crystal; symmetry; system; method; result
(101) TlCo2Se2 surface; I4/mmm, no. 139; 7.3 Å film; HSE06; theoretical energy band gap 0.0 eV
(001) CdLiBO3 surface; P-1, no. 2; 11.0 Å film; r²SCAN; IP 6.2 eV
MgSeO4; Pnma; H substituting for O (site 3 of 3), 1 in 32; PBEsol; "net magnetic moment of the simulation cell (spin only) 1 μ_B; highest spin moment of any atom 0.295 μ_B"
Sr2Fe2OSe2F2; I4/mmm; (100) surface, 4.0 Å film; PET-OMat-S (machine-learned potential); surface energy per unit area 0.5 J/m²